Simulation summary

the surface reaction CCCC_ads → CCC_ads + C_ads over Ru(0001) was studied in optB88-vdW//rev-vdW-DF2 (remark: not checked against measurements), where its ΔrE for separately adsorbed species equals -0.67 eV.

Within rev-vdW-DF2, the reaction MoOBr* → MoO* + Br* on Mo(110) (remark: this method puts whole depositions too far uphill) is found to have a ΔrE for separately adsorbed species of 0.12 eV.

the surface reaction CH₂C(O)CHC(CH₂)O* + O* ⟶ CH₂C(O)CHC(CH)O* + OH* on the Rh(211) slab was studied in r2SCAN+rVV10//rev-vdW-DF2 (remark: not checked against measurements; the slab's lower magnetic state isn't used), where its ΔrE for separately adsorbed species equals -0.31 eV.

the surface reaction CH₂NH_ads → CH₂N_ads + H_ads on single-crystal Cu(111) was studied in r2SCAN+rVV10//rev-vdW-DF2 (remark: not checked against measurements), where its ΔrE for separately adsorbed species equals -0.01 eV.

The reaction acetone → C3H6O* (in which the surface's O-Si bond parts) on amorphous SiO₂ with 4.1 OH/nm² (1.45 nm² cell) was studied in ωB97M-V//r2SCAN+rVV10 (remark: not checked against measurements; one patch of a glass that a learned potential made; the slab has a lower form), where its reaction energy from the separated reactants to the adsorbed products equals -1.32 eV.

Within r2SCAN+rVV10, the reaction MoCl5 → MoCl4* + Cl* at a full inhibitor layer of dichlorodimethylsilane (bound by SiMe2Cl2 → SiC2H6* + 2 Cl*; 2.0 per nm²), less one molecule per cell, on bare W(110) slab (1.48 nm² cell) (remark: not checked against measurements; the inhibitors move aside, over an unknown barrier) is found to have a reaction energy from the separated reactants to the adsorbed products of -6.39 eV.